Calculated properties

Calculations on tetragonal Ca4AuSb2 (I-42d, no. 122) with r2SCAN yield a net spin moment of 0.00 μ_B/atom. Calculations on tetragonal ordered Cd0.5Zn0.5F2 (I41/a, no. 88) with HSE06 yield a calculated VBM–CBM gap of 5.88 eV. Calculations on rhombohedral InHfS2 (R3m, no. 160) with r2SCAN yield a net spin moment of 0.00 μ_B/atom. With the study of adsorption in HSE06+D4 (starting from r2SCAN's structures), we obtain for the (001) face of orthorhombic RbBaVSe4 (Pnma, no. 62) (slab: large) a hydrogen adsorption energy E_ads at the HSE06-D4 level of 0.12 eV. With r2SCAN, we obtain for the (10-11) face of rhombohedral ordered LiTa0.75Nb0.25O3 (R3, no. 146) a surface energy per unit area of 1.28 J/m^2. Calculations on tetragonal Cs4HgBr3 (P4/mmm, no. 123) with r2SCAN+rVV10 yield a ρ of 5.02 g/cm^3, an energy above the lowest-energy combination of other phases of 38 meV atom⁻¹, an atomisation energy per atom of 2.60 eV/atom and a density of states at the Fermi energy of 0.30 per eV per atom. Calculations on monoclinic Be2B2O5 (C2/c, no. 15) with r2SCAN yield a surface energy weighted by Wulff facet area fractions of 0.57 J/m^2, a percentage of total facet area from the dominant form in the equilibrium morphology of 49 %, an ECS flatness of 2.42, an elongation ratio of the Wulff shape of 1.1, an equilibrium crystal shape (ECS) sphericity Ψ of 0.78 and an E_f of a 5 nm nanoparticle of -2.647 eV/atom. With r2SCAN+U+rVV10, we obtain for rhombohedral La3MoO6 (R-3, no. 148) an elongation ratio of the Wulff shape of 1, an ECS flatness of 1.05, a percentage of total facet area from the dominant form in the equilibrium morphology of 31 %, a surface energy weighted by Wulff facet area fractions of 1.19 J/m^2, an E_f of a 5 nm nanoparticle of -3.151 eV/atom and an equilibrium crystal shape (ECS) sphericity Ψ of 0.92.